{"compound": "F impurity at the Σ9 (114)[1-10] symmetric tilt grain boundary in face-centered cubic Ir", "system": "1.25 nm² per solute atom", "method": "r²SCAN", "remark": "not checked against measurements; the parted cell's thin grains changed as it relaxed", "surface segregation energy from a substitutional site in bulk Ir, solute at its most stable site on either fracture surface (negative if bound) [eV]": -4.78}